Within HSE06, orthorhombic BiKO2 in Fdd2 is found to have a calculated least direct gap of 3.67 eV.
Within r2SCAN, double perovskite BaCo2O5Y in Pmma is found to have a calculated least direct gap of 0.24 eV.
rhombohedral Br6PtSn in R3 was studied in HSE06, where its calculated least direct gap equals 1.88 eV.
LuGaO3 in R3c was studied in HSE06, where its calculated least direct gap equals 5.41 eV.
triclinic CsHfO4Y in P-1 was studied in HSE06, where its calculated least direct gap equals 5.45 eV.
Within r2SCAN+U, monoclinic MnO5V2 in Cc is found to have a calculated least direct gap of 0.72 eV.
Within r2SCAN+U, NaFeF4 in P21212 is found to have a calculated least direct gap of 3.77 eV.
Within HSE06, orthorhombic AsAuCs in Cmce is found to have a calculated least direct gap of 1.86 eV.
Within HSE06, tetragonal F3HgPb in I4/mmm is found to have a calculated least direct gap of 3.76 eV.
Within HSE06, monoclinic As3Cd2I in C2/c is found to have a calculated least direct gap of 1.84 eV.
Ca2VO4Cl in Pbcm was studied in r2SCAN, where its calculated least direct gap equals 3.85 eV.
cubic H3P in P213 was studied in HSE06, where its calculated least direct gap equals 5.47 eV.
Within HSE06, triclinic BaS6Sn2Zn in P1 is found to have a calculated least direct gap of 2.85 eV.
KHfO2F in P4/mmm was studied in HSEsol, where its calculated least direct gap equals 5.22 eV and its density equals 6.39 g/cm³.
Within HSEsol, tetragonal GeHgNa2Te4 in I-42m is found to have a calculated least direct gap of 0.50 eV, a calculated band gap with spin-orbit coupling of 0.36 eV, a density of 5.93 g/cm³ and an energy above competing phases of 26 meV/atom.
B8Se12S3I6 in P63/m was studied in HSE06, where its calculated least direct gap equals 2.09 eV.
Ba2ThO4 in Pbam was studied in HSE06, where its calculated least direct gap equals 4.69 eV.
Within HSE06, InSnGeTe in R-3m is found to have a calculated least direct gap of 0.52 eV.
Within r2SCAN+D4, rhombohedral Br2S in R-3 is found to have a calculated least direct gap of 2.12 eV.
Within PBE, triclinic F4KMn in P-1 is found to have a calculated least direct gap of 2.15 eV.
trigonal As2O6Sr in P-31m was studied in r2SCAN+rVV10, where its calculated least direct gap equals 4.72 eV.
Zn2SnS4 in Imma was studied in HSE06, where its calculated least direct gap equals 1.39 eV.
Ag2RuTaO6 in R-3 was studied in HSE06, where its calculated least direct gap equals 1.24 eV and its density equals 8.48 g/cm³.
Within HSE06, NaSnTeI in P4/nmm is found to have a calculated least direct gap of 0.69 eV.